Q: What does DFT-r2SCAN give for Ge2Nb (space group Pnma)?
A: The magnetic moment is 0.00 μB/atom.

Task: estimate the DFT-r2SCAN result for Ag2NdYb2 (space group P4/mbm) (remark: 4f moments left out).
Answer: magnetic moment 0.00 μB/atom

Task: estimate the PBE0 result for HgO32Sr23Zr4 (space group Cmmm).
Answer: magnetic moment 0.00 μB/atom

Task: estimate the DFT-HSE06 result for BaO3V (space group P4/mbm).
Answer: magnetic moment 0.00 μB/atom